{"formula": "Ti3P", "sg": "I-4", "case": "(112) facet", "xc": "DFT-r2SCAN", "surface formation energy [J/m^2]": 2.21}
{"formula": "Mg2ZnSeS2", "sg": "Cmc21", "case": "(110) surface", "xc": "DFT-r2SCAN", "surface formation energy [J/m^2]": 0.50}
{"formula": "PaHfN2", "sg": "P4/mmm", "case": "(001) surface", "xc": "DFT-r2SCAN", "surface formation energy [J/m^2]": 1.81}
{"formula": "ZrReSi", "sg": "P4/nmm", "case": "(001) surface", "xc": "DFT-r2SCAN", "surface formation energy [J/m^2]": 1.53}
{"formula": "Lu2Hf4Ga3N3", "sg": "Cmcm", "case": "(310) facet", "xc": "DFT-r2SCAN", "surface formation energy [J/m^2]": 1.62}
{"formula": "ZrCo2Si2", "sg": "I4/mmm", "case": "(104) surface, no spin", "xc": "DFT-r2SCAN", "surface formation energy [J/m^2]": 2.27}
{"formula": "Hf10NiSnSb4", "sg": "I422", "case": "(301) surface, no spin", "xc": "DFT-r2SCAN", "surface formation energy [J/m^2]": 1.62}
{"formula": "Th2Zr2Ir", "sg": "I4/mmm", "case": "(107) facet", "xc": "DFT-r2SCAN", "surface formation energy [J/m^2]": 1.17}
{"formula": "BeGa2SnP4", "sg": "I-42m", "case": "(211) facet", "xc": "DFT-r2SCAN", "surface formation energy [J/m^2]": 1.05}
{"formula": "PdInSn", "sg": "Fmmm", "case": "(131) facet", "xc": "DFT-r2SCAN", "surface formation energy [J/m^2]": 0.74}
{"formula": "pyrochlore Tl2Ge2O7", "case": "(110) facet", "xc": "DFT-r2SCAN", "surface formation energy [J/m^2]": 1.05}
{"formula": "Ta5N8F", "sg": "C2/m", "case": "(001) facet", "xc": "DFT-r2SCAN", "surface formation energy [J/m^2]": 0.39}
{"formula": "ZrTe", "sg": "I41md", "case": "(110) facet", "xc": "DFT-r2SCAN", "surface formation energy [J/m^2]": 1.12}
{"formula": "TaNiB", "sg": "Pnma", "case": "(101) surface, no spin", "xc": "DFT-r2SCAN", "surface formation energy [J/m^2]": 3.63}
{"formula": "NbW9", "sg": "P2/m", "case": "(013) surface", "xc": "DFT-r2SCAN", "surface formation energy [J/m^2]": 3.61}
{"formula": "TmNi2RuBe2", "sg": "Cmmm", "case": "(100) facet, spin-restricted", "xc": "DFT-r2SCAN", "surface formation energy [J/m^2]": 2.31}
{"formula": "ZnCr4AsS4", "sg": "P3m1", "case": "(10-14) surface", "xc": "DFT-r2SCAN", "surface formation energy [J/m^2]": 0.53}
{"formula": "Ni3InSn", "sg": "R-3m", "case": "(0001) facet, spin-restricted", "xc": "DFT-r2SCAN", "surface formation energy [J/m^2]": 1.21}
{"formula": "Lu2HfTi3Ga3N3", "sg": "Cm", "case": "(130) facet", "xc": "DFT-r2SCAN", "surface formation energy [J/m^2]": 1.67}
{"formula": "Zr6Hg2O", "sg": "Fm-3m", "case": "(100) facet", "xc": "DFT-r2SCAN", "surface formation energy [J/m^2]": 1.58}
{"formula": "Zr3P", "sg": "P42/n", "case": "(411) surface", "xc": "DFT-r2SCAN", "surface formation energy [J/m^2]": 1.85}
{"formula": "ErOs", "sg": "Pm-3m", "case": "(111) facet", "xc": "DFT-PBEsol", "surface formation energy [J/m^2]": 1.33}